Computed values

* adsorbate-free buckled-dimer Si(100)-p(2×2) surface, recoil ejection of Si from the surface, kick 50° from the outward normal at a random open azimuth to the Si atom, which has 3 Si-Si bonds to the surface and is outermost, 1.18 nm² cell at 0 K: r2SCAN molecular dynamics (remark: this method missed its lab check on differences between elements' cohesive energies) critical recoil energy 14.1 eV, threshold recoil energy divided by the unrelaxed removal energy 2.22
* Si0.5Ge0.5(100)-(2×1), with one H on each dimer atom, then modified (added HF: 2.4 per nm²), recoil ejection of SiF3 from the surface, kick along the outward normal to the group SiF3 as a whole, which has 1 Si-Ge bond to the surface and whose Si lies 1.01 Å below the highest atom, 1.22 nm² cell at 0 K: r2SCAN molecular dynamics (remark: not checked against measurements; the threshold for a recoil of one of its atoms alone could be quite different) critical recoil energy 4.00 eV, threshold recoil energy divided by the unrelaxed removal energy 1.35
* amorphous SiO2 with 2.1 OSiMe3 and 2.1 OH per nm², recoil ejection of H from the surface, outward normal impulse on an outermost hydrogen atom bound to 1 surface carbon atom, 1.45 nm² simulation cell at 0 K: r2SCAN molecular dynamics (remark: not checked against measurements; a learned potential made the glass) critical recoil energy 4.83 eV, threshold recoil energy divided by the unrelaxed removal energy 1.01